Simulation summary

SnPb₃O₈ (Pm) by DFT (r2SCAN) -> energy of mixing from PbO2 and SnO2 in the Pnma structure 11.10 meV/atom